Calculations on a Ga atom (neighbours O at 1.75, 1.83, 1.84 and 2.17 Å; nearest metal Ga at 2.77 Å; 2.64 Å from the defect) at an O vacancy (charge +2; the missing O was bonded to 3 Ga; nearest metals Ga at 2.5 Å, Ga at 2.6 Å, Ga at 2.8 Å, Zn at 3.5 Å and Ga at 3.6 Å) in amorphous InGaZnO_x (In/Ga/Zn molar ratio 1/2/1) with LAK ΔSCF on r²SCAN geometries (remark: not checked against measurements; a learned potential made the glass; includes a lasting rearrangement of the glass; without the cell's charged background, about 0.2 eV higher per unit of positive charge) yield a XPS chemical shift ΔEb of the Ga 2p level relative to its mean in the defect-free film of 0.42 eV.

With r²SCAN ΔSCF on r²SCAN+rVV10 geometries, we obtain for a B atom (bonded to 3 Cl, and to Al of the surface) of intact adsorbed BCl3 on clean Al(111) (areal coverage of 0.91 per square nanometer) (remark: not checked against measurements) a ΔEB(B 1s) relative to B bound to 3 Cl in BCl3(g), with the adsorbate-free work function φ added to the Fermi-referenced EB of -4.88 eV, an initial-state B 1s binding energy shift (vs. B bound to 3 Cl in gaseous BCl3, work function of the adsorbate-free surface added) of -1.64 eV and a core-hole relaxation component of the boron 1s binding energy shift relative to B bonded to 3 Cl in an isolated BCl3 molecule, vacuum-aligned by adding the work function of the adsorbate-free slab of -3.24 eV.

Calculations on low-density a-InGaZnO4 (5.24 g/cm³) with interstitial O (εF at the CBM, chemical potential from ½O2, site with a peroxo group for q = 0, binding Ga (1.89 Å) and Zn (2.11 Å) through one O, Ga (1.93 Å) and Zn (2.18 Å) through the other) with HSE06 (relaxed in HSE06) (remark: a learned potential made the glass; not checked against measurements, and a related check on crystals missed; one site in one model) yield a formation energy in charge state 0 of 0.73 eV and a formation energy in charge state -2 of -1.53 eV.

With rev-vdW-DF2, we obtain for an atomic F overlayer on Si-terminated RhSi(011) in the MnP structure, with axes b < a < c (supercell area of 1.58 nm²) (remark: not checked against measurements) an adlayer formation energy per adsorbate at 0.6/nm², with gas-phase F2 as the reference state of -4.31 eV, an adlayer formation energy per adsorbate at 2.5/nm², with gas-phase F2 as the reference state of -4.29 eV and an adlayer formation energy per adsorbate at 5.1/nm², with gas-phase F2 as the reference state of -4.21 eV.

With rev-vdW-DF2, we obtain for the (101) facet of NbAl3 (niobium trialuminide) (I4/mmm) (outer planes as cut: Nb/Al/Al/Al at depths of 0.0/0.9/1.8/2.6 Å, axes: 3.8 × 3.8 × 8.6 Å) (remark: not checked against measurements) a surface energy per unit area (at mid-range chemical potentials) of 3.38 J m-2, a surface energy per unit area (Al-poor limit) of 3.05 J m-2 and a surface energy per unit area (Al-rich limit) of 3.71 J m-2.

With r²SCAN with semicore states, we obtain for an O atom (bonded to 3 In at 2.06 to 2.13 Å) in amorphous InGaZnO_x (In/Ga/Zn molar ratio 5/1/3) (quenched, defect-free, sample ID 3) (remark: such values missed their lab check; a learned potential made the glass) a ¹⁷O quadrupolar coupling constant C_Q of 4.91 MHz.

Calculations on the gas-phase reaction SiH2Cl2 → SiCl2 + H2 with CCSD(T)//PBE0-D3(BJ) yield an enthalpy of reaction at 298 K of 148.8 kJ/mol.

With CCSD(T)//ωB97X-D3(BJ), we obtain for the gas-phase dissociative ionization e⁻ + AlBr3(OMe2) → AlBr2(OMe2)⁺ + Br + 2 e⁻ (remark: not checked against measurements) a reaction threshold energy from thermochemistry at 0 K of 10.35 eV.

Calculations on an isolated [10-10] nanowire with a diameter of 0.63 nm, made of MoP (molybdenum phosphide) (P-6m2) (wire stoichiometry Mo6P6, 12 atoms in the 1D unit cell, temperature 300 K, axial current flow) with PBEsol + non-self-consistent spin-orbit coupling on rescaled r²SCAN geometries (remark: not checked against measurements; partly reconstructed from the ideal cut) yield a ballistic electrical conductance for a chemical potential shift of -0.2 eV of 1.99 G₀, a ballistic electrical conductance for a chemical potential shift of -0.1 eV of 1.95 G₀, a ballistic electrical conductance for a chemical potential shift of +0.1 eV of 1.42 G₀ and a ballistic electrical conductance for a chemical potential shift of +0.2 eV of 0.918 G₀.

Calculations on zinc blende AlN doped with 33.3% Sc on the cation sites (zero stress, one Al32Sc16N48 special quasirandom structure (SQS)) with r²SCAN+rVV10 (remark: not checked against measurements) yield a relative energy with respect to the wurtzite phase of 103.6 meV per formula unit.

Calculations on O-deficient, Zn-doped monoclinic Hf0.5Zr0.5O2 (P21/c), 3.12% of cation sites holding Zn and 1.56% of O sites empty for charge neutrality (polar-phase (001) in-plane lattice, ε∥ = 0%, this phase in its lowest-energy epitaxial orientation, single quasirandom Zr16Hf15ZnO63 supercell) with DFT-PBEsol (remark: not checked against measurements) yield a minimum pseudocubic lattice parameter of 5.033 angstrom, an intermediate pseudocubic lattice constant of 5.236 angstrom and a longest pseudocubic lattice constant of 5.279 angstrom.

With r²SCAN+rVV10, we obtain for tetrakis(dimethylamido)hafnium adsorbed on a full inhibitor layer of trimethoxy(propyl)silane (bound by Si(nPr)(OMe)3 + H* → SiC5H13O2* + CH4O; 2.0 per nm²), less one molecule per cell, on a-TiO2 with a surface OH coverage of 4.1 per nm² (surface cell area 1.46 nm²) (remark: one patch of a glass that a learned potential made) a minimum H(molecule)–Ti(surface) distance of 2.92 angstrom, an elevation of the precursor's Hf above the highest non-hydrogen atom of the undisturbed layer of 1.3 angstrom and a Bader charge of the adsorbate of 0.04 e.

Calculations on the etch step H2O2(g) → H2O (near the surface, with no covalent bond to it) + O (on the site's own Si and its neighbour Si), with the surface's Si-Si parted (the first reaction of H2O2 near the Si-H end group's bond of (*Si)2(*SiH)SiH) on mono-H-terminated Si(100)-(2×1) (one H bonded to each dimer atom) (1.18 nm² supercell) with rev-vdW-DF2//r²SCAN+rVV10 (remark: not checked against measurements) yield a pre-reaction adsorption energy, negative for a bound state of -0.27 eV and a product energy with respect to the separated reactants of -5.10 eV.

Calculations on the gas-phase reaction In(NMe2)(OH)2 → In(OH)2 + NMe2 with PBE0-D3(BJ) yield a R(In-N_LG) in the reactant, LG = leaving group of 1.988 angstrom, a Wiberg-Mayer bond order to the leaving group (total) of 0.92, a relaxed bond stiffness (inverse compliance) of the bond being cleaved of 328 N/m, a q_Bader(leaving ligand) in the reactant of -0.49 e and an electronic bond dissociation energy without fragment relaxation of 235 kJ/mol.

Calculations on the reaction RuO4 → RuO3* + O* at a full inhibitor layer of ethanol (bound by EtOH → C2H5O* + ½ H2; 5.7 per nm²) on clean Ru(0001) (in-plane cell area 1.57 nm², pressure of the gas 10 Pa) with transition-state theory on r²SCAN+rVV10 (remark: not checked against measurements; a higher saddle may lie on the way; from a constrained structure, not a true saddle; the adsorbed precursor is ionized, so this holds only at about one per cell; the inhibitors move aside, over an unknown barrier; with estimated vibrations) yield a common logarithm of the net per-site reaction rate in s⁻¹ at 150 °C, competition from other reactions ignored of 4.3, a common logarithm of the net per-site reaction rate in s⁻¹ at 250 °C, competition from other reactions ignored of 4.3 and a common logarithm of the net per-site reaction rate in s⁻¹ at 350 °C, competition from other reactions ignored of 4.2.

Calculations on F occupying the oxygen site in amorphous 3:1:1 In-Ga-Zn oxide (Fermi level at the conduction band edge, reference states ½F2 and ½O2, oxygen site with original nearest neighbors Zn (1.92 Å) and In (2.06, 2.08 Å)) with HISS (remark: a learned potential made the glass; not checked against measurements; one site in one model) yield a formation energy in charge state +1 of -0.95 eV.

Calculations on an In atom (bonded to 5 O and 1 H; to 6 O without the defect; 2.26 Å from the defect) at an O vacancy holding two H (charge +2; as one H on metal and a hydroxyl; the missing O was bonded to 2 In and 1 Ga; nearest metals Ga at 1.9 Å, In at 2.3 Å, In at 2.3 Å, Ga at 3.6 Å and In at 3.7 Å) in amorphous In-Ga mixed oxide with a molar In-to-Ga ratio of 1:1 with LAK on r²SCAN geometries (remark: such values missed their lab check, which had only other elements; a learned potential made the glass) yield a ¹¹⁵In C_Q of -106 MHz.

Calculations on a free-standing (0001) film of 12 cation layers cut from layered hexagonal (P63/mmc) AlN (indexed on a 3.3 × 3.3 × 4.1 Å cell, bare) with one-shot HSE06 on r²SCAN+rVV10 orbitals and geometries (remark: not checked against measurements) yield a surface energy per unit area (mean of both faces) of 0.89 J m-2, a total energy with respect to the bulk wurtzite structure (space group P63mc) of 313.6 meV per cation and an energy of the crystal that it was cut from relative to the bulk wurtzite (P63mc) phase of 227.3 meV per cation.

Calculations on monoclinic Hf0.5Zr0.5O2 of space group P21/c doped with La (12.5% of cation sites) and Si (6.25% of cation sites), compensated by vacancies on 3.12% of O sites (zero stress, one Hf13Zr13La4Si2O62 special quasirandom structure (SQS)) with DFT-PBEsol (remark: not checked against measurements) yield a mean high-frequency relative permittivity of 4.90.

With DFT (r2SCAN), we obtain for an In atom (with a share of the trapped electrons; neighbours O at 2.12, 2.15, 2.18 and 2.29 Å; nearest metal Ga at 2.66 Å; 1.68 Å from the defect) at an O vacancy holding one H (charge -1; as H on metal; the missing O was bonded to 3 In and 1 Zn; nearest metals Ga at 1.6 Å, In at 1.7 Å, In at 2.4 Å, Zn at 3.0 Å and In at 3.6 Å) in amorphous InGaZnO_x (In/Ga/Zn molar ratio 2/1/1) (remark: a learned potential made the glass; metals trap two of the electrons, and in HSE06 such forms are almost never as stable as charge +1) an increase in s-electron count within the atomic sphere relative to the same atom without the defect of 0.10.

With HISS, we obtain for near-interfacial V_O in an amorphous Al2O3/In3GaZn2O8 bilayer, both layers amorphous (d = 2.8 Å from interface 2 into a-In3GaZn2O8, first shell 1 Ga / 1 In / 1 Zn) (remark: one site in one model; one charge is only metastable; the glass itself may hold the carrier; includes a wider rearrangement of the stack; not converged with the cell's size; a lower structure may be missing; the same calculation in HSE06 missed its lab check) an E(+2/+1) − EV, with EV of amorphous In3GaZn2O8 of 3.76 eV and an E(+2/0) − EV, with EV of amorphous In3GaZn2O8 of 3.24 eV.

Calculations on the gas-phase dissociative electron attachment e⁻ + InMe(OH2) → In(OH2) + CH3⁻ with CCSD(T)//ωB97X-D3(BJ) (remark: not checked against measurements) yield a reaction threshold energy from thermochemistry at 0 K of 2.26 eV.

With scalar-relativistic CCSD(T), we obtain for an isolated pair of neutral Cr and Pb atoms (lowest electronic state found, relative to the separate atoms) (remark: not checked against measurements; lacks spin-orbit coupling, which matters here) an interaction energy at a separation of 1 Å of 191.2 eV, an interaction energy at a separation of 1.1 Å of 128.0 eV, an interaction energy at a separation of 1.2 Å of 86.33 eV, an interaction energy at a separation of 1.3 Å of 57.87 eV, an interaction energy at a separation of 1.4 Å of 38.22 eV and an interaction energy at a separation of 1.5 Å of 25.10 eV.

Calculations on Mg_Ti at the 180° (100) domain wall in tetragonal PbTiO3 (pseudomorphic to SrTiO3, q = -2, defect coordinates (0.5, 0.5, 0.5) referred to the non-polar parent structure, defect coverage of one per 65 Å² of wall, planar wall displacement) with HSE06 on r²SCAN+rVV10 geometries (remark: not checked against measurements; uncorrected for its images' field, which can attract the wall; may not be converged with the cell's length) yield a domain-wall step barrier through the defect, easier direction of 0.221 eV, a harder-direction activation barrier for a domain-wall step across the defect of 0.221 eV, an overall activation energy for the domain wall to cross the defect, easier direction of 0.611 eV and an overall energy barrier for the domain wall to pass the defect, harder direction of 0.612 eV.

With DFT (r2SCAN), we obtain for a vanadium substitutional in Ag (elemental silver) (Fm-3m) an on-site magnetic moment of the solute of 2.9 μ_B and a defect-induced change in total magnetic moment of 3.6 μ_B.

With transition-state theory on rev-vdW-DF2//r²SCAN+rVV10, we obtain for isopropoxodimethylaluminium adsorbed on a full inhibitor layer of butanethiol (bound by BuSH → C4H9S* + ½ H2; 6.1 per nm²), less one molecule per cell, on clean Cu(111) (in-plane cell area 1.48 nm², pressure of the gas 10 Pa) (remark: not checked against measurements; the inhibitors move aside, over an unknown barrier; with estimated vibrations) a common logarithm of the fraction of sites occupied by the intact molecule at equilibrium at 250 °C, disregarding reactions of -8.8.

With DD-RSH-CAM, we obtain for H at the P position (H_P) in 3C-gallium(III) phosphide a nearest-neighbour distance dNN of H (neighbour: Ga), charge -2 of 1.63 angstrom and a Δr(H) from the lattice site, q = -2 of 1.10 angstrom.

Calculations on splitting of Ti(NH)Cl4* into TiCl4* + NH* on the mixed nitrogen/titanium-terminated TiN(100) surface with rev-vdW-DF2 (remark: this method missed its lab check; the barrier may be too low, as DFT didn't follow the whole path) yield an Ea from the adsorbed reactant of 1.99 eV.

With r²SCAN-D4//ωB97X-D3(BJ), we obtain for the H-loss channel forming HfH3⁻ in DEA to gaseous HfH4 (remark: not checked against measurements; a ground state's spin is unsure) a reaction threshold energy from thermochemistry at 0 K of 2.66 eV.

Calculations on Sb on Zn's site in wurtzite ZnO (P63mc) (charge +2, spin 1/2, about C3v symmetry, nucleus: O with 4 Zn at 1.97 to 2.05 Å, 3.11 Å from the atom with the most spin) with hybrid DFT (HSE06) (remark: this charge is never the stable one) yield a PAW-sphere p spin population of the atom of 0.011 electrons.

With ωB97M-V//ωB97X-D3(BJ), we obtain for the gas-phase ion-pair formation e⁻ + AlMe(nPr) → AlMe⁺ + nPr⁻ + e⁻ (remark: not checked against measurements) a reaction threshold energy from thermochemistry at 0 K of 9.34 eV.

With CCSD(T)//ωB97X-D3(BJ), we obtain for dissociative electron ionisation of an isolated Te(CF3)Cl molecule giving neutral Te(CF3), Cl⁺ and 2 outgoing electrons (remark: not checked against measurements) a reaction threshold energy from thermochemistry at 0 K of 15.43 eV.